formula  symmetry  case  method  remark  result
CaNb2O6  C2/m  -  DFT-HSE06  -  B0 102 GPa
ScSi2  Cmcm  -  DFT-PBEsol  -  formation enthalpy -0.62 eV atom⁻¹
InAl2AsP2  P3m1  -  DFT-PBEsol  -  B0 75 GPa
Cd4BeSeTe4  I-4m2  -  SOGGA  -  V/N 30.0 Å3/atom
MgHgZn2S4  R3m  -  DFT-HSE06  -  frequency of the lowest Γ-point optical mode (negative values denote imaginary frequencies) 34.27 cm⁻¹
BaLa2YRu  P4/mmm  -  MACE-MPA-0 (machine-learned potential)  -  B0 43 GPa
BiFeB2O6  R-3  -  DFT-PBEsol  not the ground state  hole effective mass (harmonic mean over directions) 1.165 m0; isotropic shear modulus μ (Hill approximation) 61.75 GPa; Hill-averaged Young's modulus 163.2 GPa; c11 298.1 GPa; c12 125.8 GPa; c13 108.3 GPa
Sc3Ga2N5  C2/m  constrained to the Sc3In2N5 lattice  GW (G₀W₀@r2SCAN)  -  calculated minimum vertical band gap 2.588 eV
OsGaIn  I4mm  -  PET-OMat-S (machine-learned potential)  -  c44 89.79 GPa; Voigt-Reuss-Hill Poisson ratio ν_VRH 0.267; speed of sound (longitudinal, polycrystalline) 4.258 km/s; isotropic aggregate VS 2.402 km/s; Debye temperature derived from elastic moduli 310.1 K
CaAuCu  Imm2  -  DFT-HSE06  without LO-TO splitting  highest phonon wavenumber at q = 0 (without LO–TO splitting) 201 cm⁻¹
SnGe7Si4  P1  -  DFT-r2SCAN  -  hole effective mass (harmonic mean over directions) 0.115 m0; frequency of the highest optical mode at Γ in the computed cell 465.5 cm⁻¹; enthalpy of mixing ΔH_mix from the Imma end members Ge2Si and Sn2Si 12.34 meV atom⁻¹
RbScTe2  R-3m  -0.5% uniaxial strain parallel to [1-100]  DFT-HSE06  -  calculated minimum vertical band gap 2.245 eV